Computed values

| formula | symmetry | theory | CBM effective mass [m_0] |
|---|---|---|---|
| HfSe2IBr | C2 | LDA | 0.64 |